Q: What does r²SCAN give for CoNiPd2 (space group Fm-3m)?
A: The compression modulus is 184 GPa.